| crystal | symmetry | case | experiment | functional | remark | result |
|---|---|---|---|---|---|---|
| triclinic Ge4Se3S | No. 2 | sulfur vacancy | - | r2SCAN+rVV10 with HSE06 band edges | - | (0/+2) defect level above the top of the valence band 0.36 eV; (0/+2) defect level below the bottom of the conduction band 1.09 eV; (-1/0) defect level above the top of the valence band 0.81 eV; (-1/0) defect level below the bottom of the conduction band 0.64 eV; (-2/-1) defect level above the top of the valence band 0.91 eV; (-2/-1) defect level below the bottom of the conduction band 0.54 eV |
| 2H-WS2 | No. 194 | fluorine replacing sulfur | - | DFT-HSE06 | - | zero-phonon line energy E_ZPL for capture of an electron by the defect with charge +1 0.93 eV; E_rel (e⁻ capture at q = +1) 0.50 eV; mean phonon energy ħω for electron capture at q = +1 26 meV; lower-bound estimate of the Huang–Rhys parameter S for electron trapping in charge state +1 19.6; classical ΔE_b for nonradiative electron capture at charge +1 0.09 eV; free-to-bound emission peak (radiative electron capture, initial q = +1) 0.42 eV |
| monoclinic ScSr3P3 | No. 14 | electron self-trapping | - | r2SCAN+rVV10 | - | energy gain upon self-trapping 0.07 eV; energy level below the conduction band minimum 0.24 eV; lattice distortion energy 0.17 eV |
| gamma-Si3N4 (111) | No. 227 | a half layer of Si termination above Si and 4 N, from the bulk band edges | Si3N4 (amorphous): electron affinity = 2 eV | DFT-r2SCAN | - | electron affinity 2.05 eV |
| monoclinic Sn2BaO3 | No. 15 | nitrogen replacing oxygen, site 4e at 0 0.63 0.25, in the growth that favours it most | - | r2SCAN with HSE06 band edges | further charges may be stable | defect formation energy at the valence band maximum (q = -1) 2.63 eV |
| triclinic CuTb2Ge4O12 (111) | No. 2 | GeO termination above O | - | DFT-r2SCAN | 4f levels left out | occupied surface-state level above the bulk VBM 0.31 eV; isotropic surface stress f (tensile positive) 0.2 N/m |
| monoclinic CaCrP2O8 | No. 12 | - | - | DFT-r2SCAN | - | shortest P–O bond length 1.50 angstrom; shortest Cr–O bond length 1.83 angstrom; shortest Ca–O bond length 2.37 angstrom |
| tetragonal MgP2 | No. 96 | selenium replacing phosphorus, site 8b at 0.02 0.02 0.63 | - | r2SCAN with HSE06 band edges | - | no. of unpaired electrons for defect charge +1 0.00; no. of unpaired electrons for defect charge 0 1; no. of unpaired electrons for defect charge -1 0.00 |